[PBEsol] Ni2Al3 (space group I4/mmm, no. 139), under uniaxial strain of -2.4% in the [100] direction: theoretical band gap Eg = 0.0 eV